Calculated properties

We ran DFT-PBEsol on tetragonal ordered GaSb0.5P0.5 (P-4m2, tetragonal) and found that its energy of mixing from GaP and GaSb in the F-43m structure is 72.13 meV/atom.